Calculated properties

Formula	Space group	Method	Result
Ce3N2Te2	C2/m	r²SCAN	5d-projected local density of states at the Fermi level per eV per cerium atom 0.11; 4f-projected local density of states at the Fermi level per eV per cerium atom 3.52; 2p-projected local density of states at the Fermi level per eV per nitrogen atom 0.017; 5s-projected local density of states at the Fermi level per eV per tellurium atom 0.002; 5p-projected local density of states at the Fermi level per eV per tellurium atom 0.043
La4Pd2Ag5	P2/m	r²SCAN	5d-projected local density of states at the Fermi level per eV per lanthanum atom 1.13; 4f-projected local density of states at the Fermi level per eV per lanthanum atom 0.11; 4d-projected local density of states at the Fermi level per eV per palladium atom 0.12; 4d-projected local density of states at the Fermi level per eV per silver atom 0.046
La2IrIn	Cmcm	r²SCAN	5d-projected local density of states at the Fermi level per eV per lanthanum atom 0.61; 4f-projected local density of states at the Fermi level per eV per lanthanum atom 0.066; 5d-projected local density of states at the Fermi level per eV per iridium atom 0.16; 5s-projected local density of states at the Fermi level per eV per indium atom 0.026; 5p-projected local density of states at the Fermi level per eV per indium atom 0.60
Pd4Cu3In	P4/mmm	r²SCAN	4d-projected local density of states at the Fermi level per eV per palladium atom 0.16; 3d-projected local density of states at the Fermi level per eV per copper atom 0.11; 5s-projected local density of states at the Fermi level per eV per indium atom 0.064; 5p-projected local density of states at the Fermi level per eV per indium atom 0.32
BaZn4Ga2	Cmmm	r²SCAN	5d-projected local density of states at the Fermi level per eV per barium atom 0.50; 3d-projected local density of states at the Fermi level per eV per zinc atom 0.008; 4s-projected local density of states at the Fermi level per eV per gallium atom 0.045; 4p-projected local density of states at the Fermi level per eV per gallium atom 0.42
ScPd2Sb	Fm-3m	r²SCAN	3d-projected local density of states at the Fermi level per eV per scandium atom 0.60; 4d-projected local density of states at the Fermi level per eV per palladium atom 0.15; 5s-projected local density of states at the Fermi level per eV per antimony atom 0.033; 5p-projected local density of states at the Fermi level per eV per antimony atom 0.16
Mg5PdAu4	P4/mmm	r²SCAN	4d-projected local density of states at the Fermi level per eV per palladium atom 0.15; 5d-projected local density of states at the Fermi level per eV per gold atom 0.046
NiRuAl2	Fm-3m	r²SCAN	3d-projected local density of states at the Fermi level per eV per nickel atom 0.52; 4d-projected local density of states at the Fermi level per eV per ruthenium atom 0.65; 3p-projected local density of states at the Fermi level per eV per aluminum atom 0.15
Sc4Rh3Ge	Pmmm	r²SCAN	3d-projected local density of states at the Fermi level per eV per scandium atom 0.29; 4d-projected local density of states at the Fermi level per eV per rhodium atom 0.37; 4s-projected local density of states at the Fermi level per eV per germanium atom 0.058; 4p-projected local density of states at the Fermi level per eV per germanium atom 0.27
La2Au2Zn15	R-3m	r²SCAN	5d-projected local density of states at the Fermi level per eV per lanthanum atom 0.92; 4f-projected local density of states at the Fermi level per eV per lanthanum atom 0.10; 5d-projected local density of states at the Fermi level per eV per gold atom 0.057; 3d-projected local density of states at the Fermi level per eV per zinc atom 0.007
TiOsGe	Ima2	r²SCAN	3d-projected local density of states at the Fermi level per eV per titanium atom 0.34; 5d-projected local density of states at the Fermi level per eV per osmium atom 0.34; 4s-projected local density of states at the Fermi level per eV per germanium atom 0.004; 4p-projected local density of states at the Fermi level per eV per germanium atom 0.069
Ca2NiRh4B4	Fmmm	r²SCAN	3d-projected local density of states at the Fermi level per eV per calcium atom 0.047; 3d-projected local density of states at the Fermi level per eV per nickel atom 0.22; 4d-projected local density of states at the Fermi level per eV per rhodium atom 0.088; 2p-projected local density of states at the Fermi level per eV per boron atom 0.084
HfB	Cmcm	r²SCAN	5d-projected local density of states at the Fermi level per eV per hafnium atom 0.65; 2p-projected local density of states at the Fermi level per eV per boron atom 0.094
Sc2Co2Sn2C	C2/m	r²SCAN	3d-projected local density of states at the Fermi level per eV per scandium atom 0.64; 3d-projected local density of states at the Fermi level per eV per cobalt atom 0.98; 5s-projected local density of states at the Fermi level per eV per tin atom 0.029; 5p-projected local density of states at the Fermi level per eV per tin atom 0.28; 2p-projected local density of states at the Fermi level per eV per carbon atom 0.26
La5AgIn4	P4/mmm	r²SCAN	5d-projected local density of states at the Fermi level per eV per lanthanum atom 0.75; 4f-projected local density of states at the Fermi level per eV per lanthanum atom 0.084; 4d-projected local density of states at the Fermi level per eV per silver atom 0.044; 5s-projected local density of states at the Fermi level per eV per indium atom 0.033; 5p-projected local density of states at the Fermi level per eV per indium atom 0.31
La2Co3NiP4	P-4m2	r²SCAN	5d-projected local density of states at the Fermi level per eV per lanthanum atom 0.36; 4f-projected local density of states at the Fermi level per eV per lanthanum atom 0.082; 3d-projected local density of states at the Fermi level per eV per cobalt atom 0.54; 3d-projected local density of states at the Fermi level per eV per nickel atom 0.33; 3p-projected local density of states at the Fermi level per eV per phosphorus atom 0.21
LiPtBi2	P-3m1	r²SCAN	5d-projected local density of states at the Fermi level per eV per platinum atom 0.13; 6s-projected local density of states at the Fermi level per eV per bismuth atom 0.018; 6p-projected local density of states at the Fermi level per eV per bismuth atom 0.44
BaCa3Cu	Pm-3m	r²SCAN	5d-projected local density of states at the Fermi level per eV per barium atom 0.96; 3d-projected local density of states at the Fermi level per eV per calcium atom 0.40; 3d-projected local density of states at the Fermi level per eV per copper atom 0.039
TiCu2Zn2	Immm	r²SCAN	3d-projected local density of states at the Fermi level per eV per titanium atom 1.25; 3d-projected local density of states at the Fermi level per eV per copper atom 0.11; 3d-projected local density of states at the Fermi level per eV per zinc atom 0.012
MgZn3Sb3	R-3	r²SCAN	3d-projected local density of states at the Fermi level per eV per zinc atom 0.016; 5s-projected local density of states at the Fermi level per eV per antimony atom 0.006; 5p-projected local density of states at the Fermi level per eV per antimony atom 0.59
SrRhGa	P4/nmm	r²SCAN	4d-projected local density of states at the Fermi level per eV per strontium atom 0.24; 4d-projected local density of states at the Fermi level per eV per rhodium atom 0.14; 4s-projected local density of states at the Fermi level per eV per gallium atom 0.013; 4p-projected local density of states at the Fermi level per eV per gallium atom 0.16
Na3OsBr8	C222	r2SCAN+rVV10	5d-projected local density of states at the Fermi level per eV per osmium atom 1.34; 4p-projected local density of states at the Fermi level per eV per bromine atom 0.43
SrAg11Zn	C2/m	r²SCAN	4d-projected local density of states at the Fermi level per eV per strontium atom 0.49; 4d-projected local density of states at the Fermi level per eV per silver atom 0.038; 3d-projected local density of states at the Fermi level per eV per zinc atom 0.006
La4CBiSb	Cmcm	r2SCAN+rVV10	5d-projected local density of states at the Fermi level per eV per lanthanum atom 0.75; 4f-projected local density of states at the Fermi level per eV per lanthanum atom 0.083; 2p-projected local density of states at the Fermi level per eV per carbon atom 0.13; 6s-projected local density of states at the Fermi level per eV per bismuth atom 0.004; 6p-projected local density of states at the Fermi level per eV per bismuth atom 0.089; 5s-projected local density of states at the Fermi level per eV per antimony atom 0.005
Ti2Pt3Al	Cmmm	r²SCAN	3d-projected local density of states at the Fermi level per eV per titanium atom 1.13; 5d-projected local density of states at the Fermi level per eV per platinum atom 0.41; 3p-projected local density of states at the Fermi level per eV per aluminum atom 0.21
SrTaO3	Imma	r²SCAN	4d-projected local density of states at the Fermi level per eV per strontium atom 0.062; 5d-projected local density of states at the Fermi level per eV per tantalum atom 0.89; 2p-projected local density of states at the Fermi level per eV per oxygen atom 0.046
HfZrP	Pnma	r²SCAN	5d-projected local density of states at the Fermi level per eV per hafnium atom 0.91; 4d-projected local density of states at the Fermi level per eV per zirconium atom 0.66; 3p-projected local density of states at the Fermi level per eV per phosphorus atom 0.068
Ba2MnZn2As2O2	I4/mmm	r²SCAN	5d-projected local density of states at the Fermi level per eV per barium atom 0.026; 3d-projected local density of states at the Fermi level per eV per manganese atom 0.10; 3d-projected local density of states at the Fermi level per eV per zinc atom 0.001; 4s-projected local density of states at the Fermi level per eV per arsenic atom 0.001; 4p-projected local density of states at the Fermi level per eV per arsenic atom 0.012; 2p-projected local density of states at the Fermi level per eV per oxygen atom 0.050
NiAs-type IrSb	-	r²SCAN	5d-projected local density of states at the Fermi level per eV per iridium atom 0.46; 5s-projected local density of states at the Fermi level per eV per antimony atom 0.066; 5p-projected local density of states at the Fermi level per eV per antimony atom 0.30
Ba4InNb3O12	Im-3m	r²SCAN	5d-projected local density of states at the Fermi level per eV per barium atom 0.039; 5s-projected local density of states at the Fermi level per eV per indium atom 0.002; 5p-projected local density of states at the Fermi level per eV per indium atom 0.010; 4d-projected local density of states at the Fermi level per eV per niobium atom 1.30; 2p-projected local density of states at the Fermi level per eV per oxygen atom 0.088
SrPd2Ge	Pmmn	r²SCAN	4d-projected local density of states at the Fermi level per eV per strontium atom 0.24; 4d-projected local density of states at the Fermi level per eV per palladium atom 0.25; 4s-projected local density of states at the Fermi level per eV per germanium atom 0.045; 4p-projected local density of states at the Fermi level per eV per germanium atom 0.59
Li4Mn3HfS8	R-3m	r²SCAN	3d-projected local density of states at the Fermi level per eV per manganese atom 0.56; 5d-projected local density of states at the Fermi level per eV per hafnium atom 0.15; 3p-projected local density of states at the Fermi level per eV per sulfur atom 0.38